Simulation summary

PET-MAD-S 1.6 (machine-learned potential) gives KCdF2Br [P4/mmm] a frequency of the lowest Γ-point optical mode (negative values denote imaginary frequencies) of -109.2 cm-1. r²SCAN predicts that CoAg3C6N6 [P-31m] has a calculated density of 3.144 g/cm³ and an average distance from each atom to its closest neighbor of 1.366 angstrom. GGA-PBEsol gives BaSr2W2O9 [R3m] an average high-frequency dielectric constant of 4.921, a long-wavelength index of refraction (isotropic average) of 2.218 and a refractive index difference ne − no of -0.131. PBEsol+DMFT gives MgTiAuCu [F-43m] a maximum PM-phase persistent d-shell moment of 0.231 μ_B, a maximum instantaneous local moment of a d shell of 1.745 μ_B and a quasi-particle mass in units of the bare band mass of 1.211. r²SCAN predicts that V3MoSi2 [Fmm2] has a λ of 0.822 and an electron mean free path at 300 K of 1.842 nm. MS0 gives ZnHfN2 [I-42d] a calculated band-gap energy of 2.55 eV. HSE predicts that KInO2 [R3m] has an enthalpy of formation of -1.60 eV/atom. r²SCAN predicts that Y2Sc3In2N7 [R3m] (-4.5% biaxial strain parallel to (0001)) (remark: without LO-TO splitting) has a top zone-centre optical mode of 680 cm-1. DFT-LDA gives AlB2-type CrB2 (+0.75% shear, axes [1-100] and [11-20]) a total magnetic moment per atom of 0.00 μB per atom. r²SCAN gives Ti3Ga [I4/mmm] (remark: doubtful) a c-axis Drude plasma frequency of 2.264 eV and a ρ × λ parallel to the c axis of 25.91 10⁻¹⁶ Ω m². HSE gives FrGaO2 [I-42d] a volume of 18.5 Å^3/atom. GGA-PBEsol gives Ag3AsS2Te2 [C2] (remark: doubtful) a reciprocal of the direction-averaged inverse hole effective mass of 0.239 m0.